Computed values

wurtzite gallium(III) nitride, W<sub>i</sub> migration, path: the lowest for long-range travel within one plane, charge +2 | r2SCAN meta-GGA (remark: a rival form or path lies close; the supercell may bias an open shell's anisotropy; not checked against measurements) | lowest eigenvalue of the saddle-point elastic dipole tensor relative to the orientation-averaged ground state (positive for lattice expansion): -10.1 eV | intermediate principal value of the saddle-point elastic dipole tensor relative to the orientation-averaged ground state (positive = expansive): 3.3 eV | ΔP<sub>max</sub>, largest principal elastic dipole of the transition state after subtracting the orientation-averaged ground-state dipole (positive for dilatation of the crystal): 8.7 eV
free-standing α-Al<sub>2</sub>O<sub>3</sub>(10-10) slab (corundum, R-3c) with 12 cation layers, Miller indices refer to a 4.8 × 4.8 × 13.0 Å cell, 2 O per 62 Å² cell on each surface replaced by 2 F each | r2SCAN+rVV10 (remark: not checked against measurements) | average Bader charge per cation in cation layer 7 from the higher-E<sub>vac</sub> surface: 2.52 e | average Bader charge per cation in cation layer 8 from the higher-E<sub>vac</sub> surface: 2.52 e | average Bader charge per cation in cation layer 9 from the higher-E<sub>vac</sub> surface: 2.52 e | average Bader charge per cation in cation layer 10 from the higher-E<sub>vac</sub> surface: 2.52 e | average Bader charge per cation in cation layer 11 from the higher-E<sub>vac</sub> surface: 2.52 e | average Bader charge per cation in cation layer 12 from the higher-E<sub>vac</sub> surface: 2.51 e
Sc-doped polar orthorhombic Hf<sub>0.5</sub>Zr<sub>0.5</sub>O<sub>2</sub> (Pca2₁) with Sc on 6.25% of cation sites and charge-compensating vacancies on 1.56% of O sites, (001) film, +1% biaxial strain, one Hf<sub>15</sub>Zr<sub>15</sub>Sc<sub>2</sub>O<sub>63</sub> SQS | r2SCAN+rVV10 (remark: not checked against measurements) | a: 5.293 angstrom | cell length b: 5.090 angstrom | lattice parameter c: 5.044 angstrom
otherwise H-terminated Si(110), gain peak (mostly the Si-H stretch of SiH bonded to Si) in the infrared difference spectrum (after less before, reacting groups only, field normal to the surface, 20 cm-1 line width) of the step Si2H5* → SiH* + SiH4(g) (at two bonded surface atoms (Si-Si2H5 and Si-H)), cell covering 1.3 square nanometres | r2SCAN+rVV10 (remark: the product may have lower forms) | wave number (harmonic): 2094 1/cm